{"compound": "hexagonal Ag3Ir2Sc3", "space_group": "#189", "method": "MS-B86bl", "average DOS within approximately ±0.2 eV of the Fermi level [states/eV per atom]": 0.443}